DFT results

[DFT-r2SCAN] SrIrCoO6 (space group P312), neutral H interstitial, 27-atom cell: greatest distance moved by any host atom = 0.218 Å
[DFT-r2SCAN] In5GaS8 (space group No. 82), H_i[0] center, 28-site supercell: greatest distance moved by any host atom = 0.722 Å
[DFT-r2SCAN] In6NPSb4 (space group No. 25), V_In[0] center (next to 2 N), 24-site supercell: greatest distance moved by any host atom = 0.588 Å
[DFT-PBEsol] CaAg4P2 (space group No. 65), V_P[0] center, 35-site supercell: greatest distance moved by any host atom = 0.327 Å
[DFT-HSE06] ScAl5N6 (space group No. 156), N_i[0] center, 48-site supercell: greatest distance moved by any host atom = 0.659 Å
[DFT-PBEsol] Li6AsSb (space group No. 187), O_i[0] center, 24-site supercell: greatest distance moved by any host atom = 1.070 Å
[DFT-r2SCAN] Ta2Nb2MoP5 (space group P-6m2), neutral Mo interstitial, 30-atom cell: greatest distance moved by any host atom = 0.327 Å
[DFT-r2SCAN] Fr2Se3 (space group No. 9), He_i[0] center, 30-site supercell: greatest distance moved by any host atom = 0.196 Å
[DFT-r2SCAN] CsZnAs (space group No. 187), As_i[0] center, 36-site supercell: greatest distance moved by any host atom = 1.188 Å
[DFT-PBEsol] Li14MnCuO9 (space group P3), neutral Li vacancy (site 3 of 6), 25-atom cell (remark: doubtful: a reported test of magnetic order or of stability may not show what is said of it): greatest distance moved by any host atom = 1.128 Å
[DFT-r2SCAN] Au4Ag7Sb (space group No. 12), Ag_i[0] center, 36-site supercell: greatest distance moved by any host atom = 1.428 Å
[DFT-r2SCAN] LiRuF6 (space group No. 149), Li_i[0] center, 24-site supercell: greatest distance moved by any host atom = 0.114 Å
[DFT-r2SCAN] YSc2Zn (space group P4/mmm), neutral B interstitial, 32-atom cell: greatest distance moved by any host atom = 0.252 Å
[DFT-r2SCAN] BaRuSbO6 (space group P312), neutral Ru interstitial, 27-atom cell: greatest distance moved by any host atom = 0.261 Å
[DFT-r2SCAN] Ga7AlN6P2 (space group No. 156), Al_i[0] center, 48-site supercell: greatest distance moved by any host atom = 1.449 Å
[DFT-r2SCAN] Ba3RuN3 (space group No. 176), N_i[0] center, 28-site supercell: greatest distance moved by any host atom = 0.242 Å